Q: What does PET-OMat-S (machine-learned potential) give for Rb₂PdSSe in Imm2?
A: The K_0 is 28 GPa.

Task: estimate the r2SCAN meta-GGA result for In₃Ga₃AlSb₇ in R3m.
Answer: density 5.374 g/cm3, average nearest-neighbor distance 2.697 Å, unit-cell edge length a 4.469 Å, unit cell dimension c 76.78 Å and avg. NN distance at the Sb site (4 neighbors) 2.740 Å

Task: estimate the WC result for RuRh2Pt in I-4m2 (remark: doubtful: it includes the strain energy of another functional's geometry).
Answer: ΔE_f 0.00 eV atom⁻¹

Q: What does HSE06 hybrid DFT give for In₂NAs in Pmc2₁ (remark: doubtful: it includes the strain energy of another functional's geometry)?
A: The ΔE_f is -0.02 eV atom⁻¹.